DFT results

[HSE06 ΔSCF on r²SCAN geometries] m-zirconia, Cl-for-O substitution paired with a Sr-for-Zr substitution, charge +3, on the O site with 3 Zr at 2.05 to 2.16 Å, atom: Cl with 4 O at 1.71 to 2.11 Å, 3 Zr at 2.55 to 3.11 Å and 1 Sr at 3.09 Å, part of the defect (remark: such values missed their lab check, which had only other elements): Cl 2p BE shift referenced to the chlorine-on-oxygen defect with charge +1 = 4.65 eV
[PBEsol ΔSCF on r²SCAN geometries] 4H-silicon carbide, Cl-for-C substitution paired with a Sc-for-Si substitution, 4H polytype, charge +2, on the C site with 4 Si at 1.89 Å and the Si site with 4 C at 1.88 to 1.89 Å, atom: Cl with 3 Si at 2.28 Å and 1 Sc at 2.49 Å, part of the defect (remark: such values missed their lab check, which had only other elements): Cl 2p BE shift referenced to the chlorine-on-carbon defect with charge +3 = -0.41 eV